r2SCAN+rVV10 gives a surface Si atom (bonded to 3 Si, and to B of the adsorbate; 0.1 Å below the adsorbate-free surface's top heavy atom) beside intact adsorbed BMe3 on clean Si(100)-p(2×2) with buckled dimers (adsorbate coverage of 0.85 per nm²) (remark: at best metastable, as a reacted form is lower) a bond length d(Si-Si) of 2.37 Å and a Si(surface)-B(adsorbate) bond distance of 2.15 Å.